Calculated properties

r2SCAN+rVV10 with HSE06 band edges predicts that the MgCO₃(101̄4)–Ag(001) interface has an n-type Schottky barrier height of 2.35 eV.
r2SCAN+rVV10 with HSE06 band edges gives GaP(111)B/SnS₂(0001) a band offset VBM(GaP) − VBM(SnS₂) of 1.60 eV and a band offset CBM(GaP) − CBM(SnS₂) of 1.53 eV.
r2SCAN with HSE06 band edges gives ZrZn2 on CdTe(001) (remark: this method failed its lab check) an n-type Schottky barrier height of 0.21 eV and a p-type Schottky barrier height of 1.04 eV.
HSE06 + spin-orbit coupling gives the junction between Al₀.₈₇₅Ga₀.₁₂₅As₀.₅Sb₀.₅ and GaAs₀.₅₆₂₅Sb₀.₄₃₇₅ on a (001) InP substrate a band offset CBM(GaAs₀.₅₆₂₅Sb₀.₄₃₇₅) − CBM(Al₀.₈₇₅Ga₀.₁₂₅As₀.₅Sb₀.₅) of -0.489 eV, a band offset VBM(Al₀.₈₇₅Ga₀.₁₂₅As₀.₅Sb₀.₅) − VBM(GaAs₀.₅₆₂₅Sb₀.₄₃₇₅) of -0.379 eV, a theoretical Eg(Al₀.₈₇₅Ga₀.₁₂₅As₀.₅Sb₀.₅) of 1.558 eV and a theoretical Eg(GaAs₀.₅₆₂₅Sb₀.₄₃₇₅) of 0.690 eV.
r2SCAN+rVV10 predicts that PtSn₂(111) on Cu₂WS₄(001) has a minimum interfacial distance of 2.87 Å and an interfacial dipole energy of -0.20 eV.
r2SCAN with HSE06 band edges gives AlAs(001) with a Fe₃Si overlayer (remark: this method failed a lab check: a barrier's change between two contacts on one III–V crystal; this method failed a lab check: a barrier's change between two nitrides or other such compounds on Si or Ge) an n-type Schottky barrier height of 0.89 eV and a p-type Schottky barrier height of 1.10 eV.
r2SCAN+rVV10 with HSE06 band edges predicts that SnO₂(110)/AlGaN₂(010) [wurtzite (10-10)] has a band offset VBM(SnO₂) − VBM(AlGaN₂) of -1.35 eV and a band offset CBM(SnO₂) − CBM(AlGaN₂) of -2.88 eV.
r2SCAN predicts that the 4H-SiC/amorphous Zr₀.₇P₀.₃O₁.₈₄N₀.₂ interface (remark: a learned potential made the glass) has an insulator density of 3.954 g cm⁻³ and a high-frequency dielectric constant of the insulator of 3.561.
HSE06 + spin-orbit coupling gives the junction between Al₀.₀₆₂₅Ga₀.₉₃₇₅N and Al₀.₇₅Ga₀.₂₅N on a (0001) GaN substrate (remark: this method failed a lab check: barrier for holes) a band offset VBM(Al₀.₀₆₂₅Ga₀.₉₃₇₅N) − VBM(Al₀.₇₅Ga₀.₂₅N) of 0.365 eV.
r2SCAN+rVV10 gives the tetragonal zirconia-type HfO₂(001)–TiN(001) interface an interfacial distance of 2.19 Å.
r2SCAN+rVV10 predicts that WSi₂(001) on MgAl₂O₄(110) (remark: this method failed a lab check: work of separation) has a W_sep of 1.84 J m⁻².
r2SCAN+rVV10 gives CdTe(110) on RbNdSe₂(101̄4) a W_sep of 0.39 J m⁻², a minimum interfacial distance of 2.72 Å and an interfacial dipole energy of 0.87 eV.
r2SCAN+rVV10 with HSE06 band edges gives F-43m InP(110) on Pmc21 ScAlN2(010) [wurtzite (10-10)] a band offset VBM(InP) − VBM(ScAlN₂) of 1.17 eV and a band offset CBM(InP) − CBM(ScAlN₂) of -1.66 eV.
r2SCAN gives crystalline MoZr on top of amorphous HfO₂ (remark: a learned potential made the glass) a work function of the separated electrode of 3.902 eV and a W_sep (unrelaxed) of 3.642 J m⁻².
r2SCAN gives titanium substitution for nickel at the NiSi(100)/Si(111) interface (1.3·10¹⁴ at./cm²) (remark: another sort of site lies lower; an idealized interface; this method failed its lab check) a barrier height for electrons (ΦB,n) of 0.30 eV and a hole Schottky barrier height of 0.47 eV.
HSE06 predicts that As_Si substitutional defect at the Si(111)-SiO₂ interface, abrupt-interface model (1.95·10¹⁴ at./cm²) (remark: energies inside the oxide are probably several eV too high; an idealized interface; this method failed its lab check) has an energy on the substitutional site in the interior of Si relative to the main interface site of 0.09 eV, a relative energy (Si site in the 2nd Si atomic layer vs. main interface site) of 0.00 eV and an energy for Si-site substitution in the SiO₂ interior with respect to the main interfacial site of 6.33 eV.
r2SCAN+rVV10 with HSE06 band edges gives SiO₂(100) [I4̄2d] covered by BaAg₂(011) (remark: this method failed a lab check: a barrier's change between two metals on one substrate) an n-type Schottky barrier height of 2.06 eV and a p-type Schottky barrier height of 5.77 eV.
r2SCAN+rVV10 gives the SrF₂(111)–Al₃Sc(111) interface an interfacial distance of 2.05 Å.
r2SCAN+rVV10 with HSE06 band edges predicts that R-3m NaInSe2(10-14) on P63/mmc TlInS2(10-12) has a band offset VBM(NaInSe₂) − VBM(TlInS₂) of -0.47 eV and a band offset CBM(NaInSe₂) − CBM(TlInS₂) of 0.53 eV.
r2SCAN+rVV10 gives Pnma YScO3(100) on P42/mnm IrO2(100) (remark: this method missed its lab check) an out-of-plane static permittivity of the film's bulk crystal of 20.6 and an electronic contribution to the film material's bulk dielectric constant along the normal of 4.44.
r2SCAN+rVV10 with HSE06 band edges predicts that hexagonal CuAlO₂(101̄0)/Ge(100) has a band offset VBM(CuAlO₂) − VBM(Ge) of -1.97 eV and a band offset CBM(CuAlO₂) − CBM(Ge) of 0.87 eV.
r2SCAN+rVV10 gives Fm-3m HfN(100) on P63/mmc BN(0001) a minimum interfacial distance of 2.82 Å and an interfacial dipole energy of 0.48 eV.
r2SCAN with HSE06 band edges predicts that PtSb on Si(110) (remark: this method failed its lab check) has an n-type Schottky barrier height of 0.78 eV and a p-type Schottky barrier height of 0.34 eV.
r2SCAN predicts that GaP(100) with a NbRh overlayer has a γ_int of 0.49 J m⁻².
r2SCAN+rVV10 with HSE06 band edges predicts that ZnO(101̄0)/rhombohedral Al₂O₃(011̄2) (remark: this method missed its lab check) has a band offset CBM(ZnO) − CBM(Al₂O₃) of -4.19 eV.
r2SCAN+rVV10 gives the Li₂O(110)–Pd(111) interface (remark: this method failed a lab check: a work of adhesion's change between two substrates) a W_sep of 1.20 J m⁻², a work of adhesion (limited to the metal's work of cohesion) of 1.20 J m⁻² and a wetting angle θ of 111 deg.
r2SCAN+rVV10 gives InGaN₂(100) [wurtzite (11-20)] on Ca₃WO₆(001) a W_sep of 2.35 J m⁻², a minimum interfacial distance of 2.12 Å and an interfacial dipole energy of 1.96 eV.
r2SCAN with HSE06 band edges predicts that CdTe(001) with a PdCoO₂ overlayer (remark: this method failed a lab check: a barrier's change between two contacts on one III–V crystal; this method failed a lab check: a barrier's change between two nitrides or other such compounds on Si or Ge) has an n-type Schottky barrier height of 1.11 eV and a p-type Schottky barrier height of 0.13 eV.
r2SCAN+rVV10 predicts that Cu₆Sn₅(100) on Ti₃AlC(110) has a W_sep of 3.56 J m⁻², a minimum interfacial distance of 2.42 Å and a contact potential across the interface of 1.06 eV.
r2SCAN with HSE06 band edges gives crystalline NiW on top of amorphous ZrO₂, with 2 O/nm² at the interface (remark: a learned potential made the glass; doubtful) a p-type Schottky barrier height of 3.609 eV.
r2SCAN+rVV10 with HSE06 band edges gives P-6m2 InSe(0001) on Fm-3m PbS(111) a band offset VBM(InSe) − VBM(PbS) of -1.05 eV.
HSE06 gives O as an interstitial at the interface of NiGe(101) on Ge(111) (1.79×10¹⁴ per cm²) (remark: another sort of site lies lower; an idealized interface; the same calculation in r2SCAN failed its lab check) an energy of segregation from the germanium interior to the interface of -0.65 eV, a ΔE_seg (NiGe bulk → interface) of -2.02 eV and a site energy inside NiGe with respect to that inside Ge of 1.38 eV.